DFT results

| compound | space group | case | theory | remark | result |
|---|---|---|---|---|---|
| amorphous In-Ga-Zn oxide (In:Ga:Zn = 2:1:3) | - | O atom (bonded to 1 In, 1 Ga and 2 Zn; 3.26 Å from the defect) at an O vacancy with one H 2.6 Å away (charge -1; as H on metal; the missing O was bonded to 3 In and 1 Zn; the metals nearest to the vacant site are In at 1.8 Å, Zn at 2.3 Å, In at 2.3 Å, In at 2.6 Å and Zn at 2.8 Å) | r²SCAN | such values missed their lab check; a learned potential made the glass; it may ionize in a larger cell; metals trap two of the electrons, and in HSE06 such forms are almost never as stable as charge +1 | ¹⁷O quadrupolar coupling constant C_Q 2.76 MHz; quadrupolar asymmetry parameter ηQ 0.79 |
| Mo | Im-3m, no. 229 | random distribution of S on the Mo sublattice, 3.0 for every 100 atomic sites of the perfect crystal | r²SCAN on PBEsol geometries | - | approximate percentage of the projected density of states at EF on Mo atoms 99 %; approximate percentage of the projected density of states at EF on S atoms 1 % |
| regular near-interface C-C bond in SiO2/polar-face 4H-SiC (model 4) | - | depth 1.1 Å in the 4H-SiC, SiO2 on Si-face (0001), interface 1 | HISS | one site in one model; shallow levels aren't counted | thermodynamically stable charge state over the entire 4H-SiC band gap 0.00 e |
| amorphous indium gallium oxide with an atomic In:Ga ratio of 2:1 | - | O atom (bonded to 1 In and 2 Ga at 1.86 to 2.17 Å), defect-free, melt-quenched sample 8 | LAK on r²SCAN geometries | such values missed their lab check; a learned potential made the glass; the sign means little, as η is near 1 | ¹⁷O quadrupolar coupling constant C_Q -4.68 MHz |
| amorphous mixed oxide of indium, gallium and zinc in the atomic proportions 1:3:6 | - | Ga atom (bonded to 4 O at 1.81 to 1.91 Å), defect-free, melt-quenched sample 5 | LAK on r²SCAN geometries | such values missed their lab check; a learned potential made the glass; the sign means little, as η is near 1 | C_Q(⁷¹Ga) 17.7 MHz |
| short-circuited TiN(111)/Al0.67Sc0.33N(0001)/TiN(111) capacitor with a wurtzite film and Ti-terminated electrodes | - | 8 cation planes thick, ordered alloy with zigzag chains of the rarer cation, rock-salt TiN strained to fit the film, single domain, with Si in place of all the outermost cations at its top interface, at the bottom electrode | PBEsol with a finer k-mesh on r²SCAN+rVV10 geometries | the same calculation in r2SCAN+rVV10 missed its lab check; the electrode is strained by up to 5.6%; an interface reacted; carriers spilled into the film in r2SCAN+rVV10, so barriers and fields reflect a pinned band edge, not the interface; includes any change in the interface's bonding | electron barrier change ΔΦn upon polarization switching (away from the electrode minus toward it) -1.16 eV |
| amorphous gallium zinc oxide with an atomic Ga:Zn ratio of 1:2 | - | Ga atom (bonded to 4 O at 1.78 to 1.89 Å), defect-free, melt-quenched sample 5 | r²SCAN with semicore states | such values missed their lab check; a learned potential made the glass | C_Q(⁷¹Ga) 28.3 MHz |
| zinc-blende GaP | - | interstitial gold (Au_i), in the energetically most favorable arrangement on its migration route | GGA-PBEsol | a rival form or path lies close; not checked against measurements | algebraically smallest eigenvalue of Pij, the elastic dipole tensor, in the -1 charge state with EF at the valence-band edge (positive if the crystal expands) 8.9 eV; middle principal elastic dipole moment at charge -1, Fermi level at VBM (sign convention: positive expands the crystal) 9.5 eV; largest principal elastic dipole component, q = -1, Fermi level referenced to and set at the VBM (positive sign for lattice dilation) 15.0 eV |
| interstitial O in non-crystalline Ga-Zn oxide of metal ratio Ga:Zn = 1:1 | - | site that relaxes to a peroxide ion in charge state 0, with one O bonded to two Ga at 1.92 and 1.93 Å and the second O to two Zn at 2.04 and 2.13 Å, EF = E_CBM, μ referenced to ½O2 | HISS | a learned potential made the glass; not checked against measurements, and a related check on crystals missed; a single hole may be bound too weakly; one site in one model; may include the glass's own relaxation; a lower form of another sort isn't counted | formation energy in charge state -1 -0.11 eV |
| wurtzite AlN | P63mc | Ti on Al's site next to Zr on Al's site, in its lowest form at each charge | HSE | not checked against measurements | ΔEf (q = 0) at a hydrostatic volume change ΔV/V0 = -1.5% 256 meV; ΔEf (q = 0) at a hydrostatic volume change ΔV/V0 = +1.5% -249 meV; change in defect formation energy at -2% biaxial strain in the (001) plane for charge state 0 848 meV; change in defect formation energy at +2% biaxial strain in the (001) plane for charge state 0 -857 meV; change in defect formation energy at -1% strain under uniaxial stress along [100] for charge state 0, most favorable orientation 146 meV; change in defect formation energy at +1% strain under uniaxial stress along [100] for charge state 0, most favorable orientation -160 meV |
| Ge(111) with a single hydrogen atom chemisorbed on each first-layer germanium atom | - | etch step (*Ge)GeF3 + HF(g) + H2O(g) → *GeH + GeF4(g) + H2O(g) (HF breaking the last Ge-Ge back bond, with H2O as the proton's relay; once the site has reacted with 2 HF), simulation box with 1.25 nm² in-plane area | rev-vdW-DF2//r²SCAN+rVV10 | r2SCAN+rVV10 missed its lab check on barriers; a barrierless path may exist; a lower path may exist; other bonds change too | Ea (from the adsorbed state) 1.95 eV; TS energy relative to isolated reactants 1.00 eV |
| clean hexagonal La2O3(0001) | - | surface O atom (bonded to O and 3 La; 1.4 Å below the adsorbate-free surface's top heavy atom) beside reacted F2 (split into 2 × F (on La)), 0.83 nm⁻² coverage | r²SCAN ΔSCF on r²SCAN+rVV10 geometries | its lab check passed, but had no case like this; the substrate's O line converged slowly; other products may be lower; a little less sure, as it converged slowly | O 1s chemical shift referenced to the substrate's own O 1s line 3.04 eV; relaxation contribution to the O 1s chemical shift with respect to the substrate peak 0.42 eV |
| Sn–O bond cleavage in Sn(OH)3-OSn(OH)3 (a cluster model of SnO2) by H3PO4 in aqueous solution | - | with 1 additional explicit H₂O, etchant 1 mol/L, path beginning with the incoming ligand binding to the metal | LC-ωPBE-D3(BJ)/SMD//B3LYP-D4 | this method missed its lab check; in ωB97M-V/SMD it lies below a neighboring minimum, so is no barrier from that side; includes the metal's uptake of water; the metal may hold too few waters; forms with a further bridge, which can be much lower, were left out | activation free energy from the separated reactants to the first transition state (Sn–O bond formation) at 25 °C -32.1 kJ/mol; free energy of the third transition state (Sn-O bond breaking) with respect to the isolated reactants at 25 °C -32.8 kJ/mol |
| wurtzite ZnO | - | silver-sodium pair (AgZn–NaZn), charge 0, spin 1, about Cs symmetry, nucleus: Zn with 4 O at 1.95 to 2.01 Å, 3.25 Å from the atom with the most spin, mean of 2 alike | PBEsol on HSE06 geometries | the isotropic part lacks core polarization | isotropic hyperfine coupling constant of ⁶⁷Zn -4.10 MHz; ⁶⁷Zn anisotropic hyperfine constant b (A∥ = a + 2b) -0.80 MHz |
| free-standing (01-12)-cut membrane of corundum-structured Al2O3 (R-3c) comprising 8 cationic layers | - | indexed with a = 4.8 Å, b = 4.8 Å, c = 13.0 Å, 1 × (O → 2 Cl) per 24 Å² surface cell on each side | r²SCAN on r²SCAN+rVV10 geometries | not checked against measurements | surface energy γ (mean of both faces, relative to the crystal and free HCl and H2O at 0 K) 1.42 J/m²; energy above bulk α (corundum, R-3c) plus free HCl and H2O at 0 K 268.9 meV per cation; oxygen-to-chlorine substitution energy of the bare film per O replaced by 2 Cl (reactant HCl, byproduct H2O, negative if favorable) -0.813 eV; abs(E_vac(top face) − E_vac(bottom face)) 0.01 eV |
| bond-breaking step CH3CH2OH* → CH3CH2O* + hydrogen adatom on ruthenium (0001) with a preadsorbed CH2CHCHCH2 density of 2.0 nm⁻² | - | slab area 1.02 × 10⁻¹⁴ cm² per cell | r²SCAN+rVV10//rev-vdW-DF2 | not checked against measurements | energy change of the surface reaction, each species adsorbed on its own -0.80 eV |